Within PET-OMAD-S (machine-learned potential), rhombohedral InGa3Al3P7 in R3m is found to have a C44 of 35.30 GPa, a Poisson's ratio (Hill) of 0.278, a Vickers hardness (empirical model) of 6.117 GPa, a longitudinal sound velocity v_l (polycrystalline) of 6.118 km/s, an aggregate shear-wave velocity V_S of 3.395 km/s and a θ_D^el of 408.2 K.